Simulation summary

1. GdCo (I41/amd): r2SCAN largest atom-resolved magnetic moment 7.35 μB, volume magnetization μ0M 1.81 T, modulus of the electron spin polarization P(EF) 47 %, energy by which FM order is favored over the best competing order -134 meV per magnetic atom
2. ZrMo2O6 (P21/c): r2SCAN largest atom-resolved magnetic moment 0.40 μB, volume magnetization μ0M 0.00 T
3. V7MnGa4N4 (P63mc): r2SCAN largest atom-resolved magnetic moment 3.14 μB, volume magnetization μ0M 0.16 T, modulus of the electron spin polarization P(EF) 42 %, energy by which FM order is favored over the best competing order 22.3 meV per magnetic atom
4. MgVP2O6N (C2): r2SCAN+U (remark: the magnetic order is undecided) largest atom-resolved magnetic moment 1.56 μB, volume magnetization μ0M 0.20 T, energy by which FM order is favored over the best competing order 0.3 meV per magnetic atom
5. Heusler Ru2MnGa: r2SCAN largest atom-resolved magnetic moment 3.02 μB, volume magnetization μ0M 0.00 T, modulus of the electron spin polarization P(EF) 0.00 %, energy by which FM order is favored over the best competing order -47 meV per magnetic atom
6. Ba2VO4 (I4/mmm): r2SCAN+U largest atom-resolved magnetic moment 0.78 μB, volume magnetization μ0M 0.00 T, energy by which FM order is favored over the best competing order -52 meV per magnetic atom
7. Fe5ZrO8 (R3m): HSE06 largest atom-resolved magnetic moment 3.94 μB, volume magnetization μ0M 0.89 T, energy by which FM order is favored over the best competing order -99 meV per magnetic atom
8. Au2CmBr5 (I4/m): r2SCAN+rVV10 largest atom-resolved magnetic moment 6.74 μB, volume magnetization μ0M 0.00 T, energy by which FM order is favored over the best competing order -1 meV per magnetic atom
9. Cr2Th3N6 (I4/mmm): r2SCAN largest atom-resolved magnetic moment 1.74 μB, volume magnetization μ0M 0.00 T, modulus of the electron spin polarization P(EF) 0.00 %, energy by which FM order is favored over the best competing order -98 meV per magnetic atom
10. Ni3Fe6TeO15 (R32): r2SCAN+U largest atom-resolved magnetic moment 3.90 μB, volume magnetization μ0M 0.00 T, energy by which FM order is favored over the best competing order -171 meV per magnetic atom
11. CdInSnMoO6 (R3): r2SCAN+U largest atom-resolved magnetic moment 1.80 μB, energy by which FM order is favored over the best competing order -1.1 meV per magnetic atom
12. LaCu3FeTc3O12 (R-3): r2SCAN+U largest atom-resolved magnetic moment 3.96 μB, volume magnetization μ0M 0.05 T, energy by which FM order is favored over the best competing order -183 meV per magnetic atom